Calculated properties

Be28Al3C14N3 (Imm2), compare: mixture
functional: RPBE
band gap in RPBE: 0.76 eV

KAgS (P63/mmc), compare: structure
functional: RPBE
band gap in RPBE: 0.37 eV

rhombohedral GaGe2Li4Ni3 (R3m), compare: mixture
functional: RPBE
band gap in RPBE: 0.00 eV

PdSnF8 (Imm2), compare: mixture
functional: RPBE
band gap in RPBE: 0.57 eV